{"formula": "unsupported (111) nanosheet comprising 5 cationic layers of m-HfO2 (P21/c)", "case": "NH substituted for O on both faces, 2 per face per 49 Å² cell", "xc": "r2SCAN+rVV10", "remark": "not checked against measurements", "surface energy (mean of both faces, relative to the crystal and free NH3 and H2O at 0 K) [J/m²]": 2.35, "energy relative to the bulk monoclinic (P21/c) phase and free NH3 and H2O at 0 K [meV per cation]": 713.7, "energy change from the bare film (per O replaced by NH, taking up NH3 and giving off H2O, negative if favorable) [eV]": 0.946}
{"formula": "vacuum-separated Hf0.5Zr0.5O2 (101) slab containing 3 cation planes and constructed from the tetragonal structure (space group P42/nmc)", "case": "pristine surface, alternating planes of hafnium and zirconium, indexed using lattice parameters 3.6, 3.6 and 5.2 Å", "xc": "PBEsol on r2SCAN+rVV10 geometries", "remark": "not checked against measurements; it may have no barrier to the lower form; only metastable", "surface energy (mean of both faces) [J/m²]": 1.21, "energy relative to the bulk monoclinic (P21/c) phase [meV per cation]": 673.0, "magnitude of the difference between its faces' vacuum levels [eV]": 0.04}
{"formula": "slab model of the orthorhombic Pca21 ZrO2 (100) surface (free-standing, 5 cation layers)", "case": "without surface passivation, polar axis along [001]", "xc": "LDA on r2SCAN+rVV10 geometries", "remark": "not checked against measurements; it may have no barrier to the lower form; only metastable", "surface energy (mean of both faces) [J/m²]": 1.72, "energy relative to the bulk monoclinic (P21/c) phase [meV per cation]": 594.0, "magnitude of the difference between its faces' vacuum levels [eV]": 0.01}